With detailed balance with unit sticking on r2SCAN+rVV10//rev-vdW-DF2, we obtain for Al(C$_2$H$_5$)$_2$(acac)/Al-terminated Ni$_2$Al$_3$(10$\bar{1}$1) (acac: acetylacetonate) (remark: the same calculation in rev-vdW-DF2 missed its lab check on binding energies) a log10 of the desorption rate constant in s⁻¹ (200 °C) of -11.3, a log10 of the desorption rate constant in s⁻¹ (300 °C) of -5.8 and a log10 of the desorption rate constant in s⁻¹ (400 °C) of -1.9. With detailed balance with unit sticking on r2SCAN+rVV10//rev-vdW-DF2, we obtain for CH$_3$CH$_2$CH$_3$ on the Al-terminated (100) surface of NiAl (remark: the same calculation in rev-vdW-DF2 missed its lab check on binding energies) a log10 of the desorption rate constant in s⁻¹ (200 °C) of 12.3, a log10 of the desorption rate constant in s⁻¹ (300 °C) of 12.6 and a log10 of the desorption rate constant in s⁻¹ (400 °C) of 12.9. With detailed balance with unit sticking on r2SCAN+rVV10//rev-vdW-DF2, we obtain for CHCOH adsorbed on the Al/Cu-terminated (001) surface of η2-CuAl, indexed with b < c < a (remark: the same calculation in rev-vdW-DF2 missed its lab check on binding energies) a log10 of the desorption rate constant in s⁻¹ (200 °C) of -9.9, a log10 of the desorption rate constant in s⁻¹ (300 °C) of -5.1 and a log10 of the desorption rate constant in s⁻¹ (400 °C) of -1.8. Calculations on Al(N(CH$_3$)$_2$)F$_2$ adsorbed on Al-terminated D0₂₃-ZrAl$_3$(110) with detailed balance with unit sticking on rev-vdW-DF2 (remark: this method missed its lab check on binding energies) yield a log10 of the desorption rate constant in s⁻¹ (200 °C) of -9.3, a log10 of the desorption rate constant in s⁻¹ (300 °C) of -4.6 and a log10 of the desorption rate constant in s⁻¹ (400 °C) of -1.2.